Simulation summary

According to r2SCAN+D3(BJ)-ATM, Si-site Ga (next to 1 Hf, 2 Si, 4 Ti and 2 Zr) in Ti2ZrHfSi4 [P-1] (1-in-16 replacement) has an electronic density of states near the Fermi level (within about 0.4 eV) of 0.350 states/eV per atom.
At the DFT (PBEsol) level, TaSi4C5 [P3m1] (remark: doubtful: the average over energy may be far from the value at the Fermi level itself, and can even change the other way) shows an electronic density of states near the Fermi level (within about 0.4 eV) of 0.186 states/eV per atom.
At the PBE+rVV10L level, Cu2NF [P-4m2] shows an electronic density of states near the Fermi level (within about 0.4 eV) of 0.377 states/eV per atom.
According to DFT-LDA, Ge-site Sb in GeFe2O4 [I41/amd] (1-in-4 replacement) has an electronic density of states near the Fermi level (within about 0.4 eV) of 0.535 states/eV per atom, a spin polarisation near the Fermi level of -67.75 %, a total magnetic moment per cell of 31.43 μ_B and a maximum spin magnetic moment on a single atom of 3.484 μ_B.